DFT results

Crystal & System & Theory & Remark & ¹⁷O NMR quadrupolar coupling parameter C_Q [MHz] & η (EFG) \\
\hline
low-density amorphous InGaZnO$_{4}$ (4.75 g/cm³) & O atom (of a hydroxyl; neighbours Zn at 1.90 Å (which has 4 O), In at 2.12 Å (5 O); H at 0.992 Å; 0.99 Å from the defect) at interstitial H (charge -1; as a hydroxyl; nearest metals Zn at 2.5 Å, In at 2.7 Å, In at 2.7 Å, Ga at 2.9 Å and Ga at 3.6 Å) & r2SCAN meta-GGA & such values missed their lab check; a learned potential made the glass; it may ionize in a larger cell; metals trap two of the electrons, and in HSE06 such forms are almost never as stable as charge +1 & 6.42 & 0.67 \\